Calculated properties

formula, symmetry, case, functional, result, measured
scandium oxide fluoride, #31, temperature: 300, r2SCAN meta-GGA, "max. principal κL (300 K, BTE, r2SCAN) 10.13 W/m-K; direction-averaged phonon thermal conductivity of the isotopically pure crystal at 300 K from the Boltzmann transport equation with r2SCAN 8.38 W/m-K; four-phonon scattering fraction for heat-carrying modes at 300 K from the Boltzmann transport equation with r2SCAN 6.2 %; r2SCAN BTE mean free path Λ50 at 50% thermal conductivity accumulation at 300 K 7.6 nm; lattice thermal conductivity κa at 300 K from r2SCAN BTE calculations 9.23 W/m-K; lattice thermal conductivity along the b axis at 300 K (BTE, r2SCAN) 5.77 W/m-K", -
AuScO2, R-3m, temperature: 300, r2SCAN meta-GGA, "max. principal κL (300 K, BTE, r2SCAN) 22.25 W/m-K; direction-averaged phonon thermal conductivity of the isotopically pure crystal at 300 K from the Boltzmann transport equation with r2SCAN 17.82 W/m-K; four-phonon scattering fraction for heat-carrying modes at 300 K from the Boltzmann transport equation with r2SCAN 13.3 %; r2SCAN BTE mean free path Λ50 at 50% thermal conductivity accumulation at 300 K 42.8 nm; lattice thermal conductivity κa at 300 K from r2SCAN BTE calculations 15.59 W/m-K; lattice thermal conductivity along the b axis at 300 K (BTE, r2SCAN) 15.59 W/m-K", -
β-HfB2O5, -, temperature: 300, r2SCAN meta-GGA, "max. principal κL (300 K, BTE, r2SCAN) 15.77 W/m-K; direction-averaged phonon thermal conductivity of the isotopically pure crystal at 300 K from the Boltzmann transport equation with r2SCAN 13.26 W/m-K; four-phonon scattering fraction for heat-carrying modes at 300 K from the Boltzmann transport equation with r2SCAN 2.4 %; r2SCAN BTE mean free path Λ50 at 50% thermal conductivity accumulation at 300 K 132.0 nm; lattice thermal conductivity κa at 300 K from r2SCAN BTE calculations 13.99 W/m-K; lattice thermal conductivity along the b axis at 300 K (BTE, r2SCAN) 11.84 W/m-K", -
Cu2CdGeTe4, #121, -, r²SCAN+rVV10, "max. principal κL (300 K, BTE, r2SCAN) 5.54 W/m-K", -
emplectite (BiCuS2), -, -, r²SCAN+rVV10, "max. principal κL (300 K, BTE, r2SCAN) 4.30 W/m-K", -
ordered MgSnAs0.5P1.5, #5, -, r²SCAN+rVV10, "max. principal κL (300 K, BTE, r2SCAN) 16.09 W/m-K; increase in lattice thermal conductivity on isotopic purification at 300 K (dispersion-corrected r2SCAN) 3.7 %", -
Ge7SiO16, Immm, temperature: 300, r2SCAN meta-GGA, "max. principal κL (300 K, BTE, r2SCAN) 36.02 W/m-K; direction-averaged phonon thermal conductivity of the isotopically pure crystal at 300 K from the Boltzmann transport equation with r2SCAN 33.24 W/m-K; four-phonon scattering fraction for heat-carrying modes at 300 K from the Boltzmann transport equation with r2SCAN 2.4 %; r2SCAN BTE mean free path Λ50 at 50% thermal conductivity accumulation at 300 K 97.2 nm; lattice thermal conductivity κa at 300 K from r2SCAN BTE calculations 30.62 W/m-K; lattice thermal conductivity along the b axis at 300 K (BTE, r2SCAN) 29.32 W/m-K", -
ThRu4As10P2, #44, -, r2SCAN meta-GGA, "max. principal κL (300 K, BTE, r2SCAN) 5.30 W/m-K", -
Na3HTe, Pnma, -, r2SCAN meta-GGA, "max. principal κL (300 K, BTE, r2SCAN) 1.04 W/m-K", -
Sn2SeS, Pmn21, temperature: 300, r²SCAN+rVV10, "max. principal κL (300 K, BTE, r2SCAN) 3.03 W/m-K; direction-averaged phonon thermal conductivity of the isotopically pure crystal at 300 K from the Boltzmann transport equation with r2SCAN 1.77 W/m-K; four-phonon scattering fraction for heat-carrying modes at 300 K from the Boltzmann transport equation with r2SCAN 12.2 %; r2SCAN BTE mean free path Λ50 at 50% thermal conductivity accumulation at 300 K 12.2 nm; lattice thermal conductivity κa at 300 K from r2SCAN BTE calculations 3.03 W/m-K; lattice thermal conductivity along the b axis at 300 K (BTE, r2SCAN) 0.71 W/m-K", -
AgIn(SeO4)2, #12, -, r2SCAN meta-GGA, "max. principal κL (300 K, BTE, r2SCAN) 1.67 W/m-K", -
ordered TlIn0.5Ga0.5Te2, #121, temperature: 300, r²SCAN+rVV10, "max. principal κL (300 K, BTE, r2SCAN) 0.86 W/m-K; direction-averaged phonon thermal conductivity of the isotopically pure crystal at 300 K from the Boltzmann transport equation with r2SCAN 0.49 W/m-K; four-phonon scattering fraction for heat-carrying modes at 300 K from the Boltzmann transport equation with r2SCAN 27.8 %; r2SCAN BTE mean free path Λ50 at 50% thermal conductivity accumulation at 300 K 3.7 nm; lattice thermal conductivity κa at 300 K from r2SCAN BTE calculations 0.30 W/m-K; lattice thermal conductivity along the b axis at 300 K (BTE, r2SCAN) 0.30 W/m-K", -
Zn2InPN4, #31, -, r2SCAN meta-GGA, "max. principal κL (300 K, BTE, r2SCAN) 31.44 W/m-K", -
AlBN2, #122, "temperature: 300, grain: 20", r2SCAN meta-GGA, "max. principal κL (300 K, BTE, r2SCAN) 120.13 W/m-K; direction-averaged phonon thermal conductivity of the isotopically pure crystal at 300 K from the Boltzmann transport equation with r2SCAN 115.85 W/m-K; four-phonon scattering fraction for heat-carrying modes at 300 K from the Boltzmann transport equation with r2SCAN 1.0 %; r2SCAN BTE mean free path Λ50 at 50% thermal conductivity accumulation at 300 K 144.0 nm; lattice thermal conductivity κa at 300 K from r2SCAN BTE calculations 120.13 W/m-K; lattice thermal conductivity along the b axis at 300 K (BTE, r2SCAN) 120.13 W/m-K", -
lanthanum mercury oxide (La2HgO4), #164, temperature: 300, r2SCAN meta-GGA, "max. principal κL (300 K, BTE, r2SCAN) 6.55 W/m-K; direction-averaged phonon thermal conductivity of the isotopically pure crystal at 300 K from the Boltzmann transport equation with r2SCAN 6.19 W/m-K; four-phonon scattering fraction for heat-carrying modes at 300 K from the Boltzmann transport equation with r2SCAN 5.9 %; r2SCAN BTE mean free path Λ50 at 50% thermal conductivity accumulation at 300 K 85.0 nm; lattice thermal conductivity κa at 300 K from r2SCAN BTE calculations 6.55 W/m-K; lattice thermal conductivity along the b axis at 300 K (BTE, r2SCAN) 6.55 W/m-K", -
zinc tin nitride, #115, "temperature: 300, grain: 20", r2SCAN meta-GGA, "max. principal κL (300 K, BTE, r2SCAN) 65.96 W/m-K; direction-averaged phonon thermal conductivity of the isotopically pure crystal at 300 K from the Boltzmann transport equation with r2SCAN 73.88 W/m-K; four-phonon scattering fraction for heat-carrying modes at 300 K from the Boltzmann transport equation with r2SCAN 6.0 %; r2SCAN BTE mean free path Λ50 at 50% thermal conductivity accumulation at 300 K 147.3 nm; lattice thermal conductivity κa at 300 K from r2SCAN BTE calculations 65.96 W/m-K; lattice thermal conductivity along the b axis at 300 K (BTE, r2SCAN) 65.96 W/m-K", -
Bi2TeS2, #160, -, r²SCAN+rVV10, "max. principal κL (300 K, BTE, r2SCAN) 2.11 W/m-K", -
Ga4Ge3O12, #12, temperature: 300, r2SCAN meta-GGA, "max. principal κL (300 K, BTE, r2SCAN) 25.21 W/m-K; direction-averaged phonon thermal conductivity of the isotopically pure crystal at 300 K from the Boltzmann transport equation with r2SCAN 16.05 W/m-K; four-phonon scattering fraction for heat-carrying modes at 300 K from the Boltzmann transport equation with r2SCAN 3.4 %; r2SCAN BTE mean free path Λ50 at 50% thermal conductivity accumulation at 300 K 61.2 nm; lattice thermal conductivity κa at 300 K from r2SCAN BTE calculations 11.79 W/m-K; lattice thermal conductivity along the b axis at 300 K (BTE, r2SCAN) 25.21 W/m-K", -
ordered Ga0.2Al0.8N, #160, "temperature: 300, grain: 20", r2SCAN meta-GGA, "max. principal κL (300 K, BTE, r2SCAN) 168.05 W/m-K; direction-averaged phonon thermal conductivity of the isotopically pure crystal at 300 K from the Boltzmann transport equation with r2SCAN 137.38 W/m-K; four-phonon scattering fraction for heat-carrying modes at 300 K from the Boltzmann transport equation with r2SCAN 2.0 %; r2SCAN BTE mean free path Λ50 at 50% thermal conductivity accumulation at 300 K 129.9 nm; lattice thermal conductivity κa at 300 K from r2SCAN BTE calculations 168.05 W/m-K; lattice thermal conductivity along the b axis at 300 K (BTE, r2SCAN) 168.05 W/m-K", -
Ag2ZnSiTe4, #82, temperature: 300, r²SCAN+rVV10, "max. principal κL (300 K, BTE, r2SCAN) 1.03 W/m-K; direction-averaged phonon thermal conductivity of the isotopically pure crystal at 300 K from the Boltzmann transport equation with r2SCAN 1.02 W/m-K; four-phonon scattering fraction for heat-carrying modes at 300 K from the Boltzmann transport equation with r2SCAN 26.2 %; r2SCAN BTE mean free path Λ50 at 50% thermal conductivity accumulation at 300 K 32.4 nm; lattice thermal conductivity κa at 300 K from r2SCAN BTE calculations 1.03 W/m-K; lattice thermal conductivity along the b axis at 300 K (BTE, r2SCAN) 1.03 W/m-K", -
Co4Ge3Sb6Te3, #148, temperature: 300, r2SCAN meta-GGA, "max. principal κL (300 K, BTE, r2SCAN) 5.15 W/m-K; direction-averaged phonon thermal conductivity of the isotopically pure crystal at 300 K from the Boltzmann transport equation with r2SCAN 4.93 W/m-K; four-phonon scattering fraction for heat-carrying modes at 300 K from the Boltzmann transport equation with r2SCAN 5.6 %; r2SCAN BTE mean free path Λ50 at 50% thermal conductivity accumulation at 300 K 111.4 nm; lattice thermal conductivity κa at 300 K from r2SCAN BTE calculations 4.71 W/m-K; lattice thermal conductivity along the b axis at 300 K (BTE, r2SCAN) 4.71 W/m-K", "CoSb1.5Ge0.75Te0.75 (alloy, skutterudite): thermal conductivity 3.82 W/(m K) (298 K, lattice part)"
Ag2ZnSnS4, Pmn21, -, r²SCAN+rVV10, "max. principal κL (300 K, BTE, r2SCAN) 1.87 W/m-K", -
YMgSi2O5N, #5, temperature: 300, r2SCAN meta-GGA, "max. principal κL (300 K, BTE, r2SCAN) 10.37 W/m-K; direction-averaged phonon thermal conductivity of the isotopically pure crystal at 300 K from the Boltzmann transport equation with r2SCAN 8.97 W/m-K; four-phonon scattering fraction for heat-carrying modes at 300 K from the Boltzmann transport equation with r2SCAN 3.3 %; r2SCAN BTE mean free path Λ50 at 50% thermal conductivity accumulation at 300 K 49.0 nm; lattice thermal conductivity κa at 300 K from r2SCAN BTE calculations 8.93 W/m-K; lattice thermal conductivity along the b axis at 300 K (BTE, r2SCAN) 7.70 W/m-K", -
LiNbTeSe, #186, temperature: 300, r2SCAN meta-GGA, "max. principal κL (300 K, BTE, r2SCAN) 8.25 W/m-K; direction-averaged phonon thermal conductivity of the isotopically pure crystal at 300 K from the Boltzmann transport equation with r2SCAN 6.25 W/m-K; four-phonon scattering fraction for heat-carrying modes at 300 K from the Boltzmann transport equation with r2SCAN 6.9 %; r2SCAN BTE mean free path Λ50 at 50% thermal conductivity accumulation at 300 K 26.8 nm; lattice thermal conductivity κa at 300 K from r2SCAN BTE calculations 8.25 W/m-K; lattice thermal conductivity along the b axis at 300 K (BTE, r2SCAN) 8.25 W/m-K", -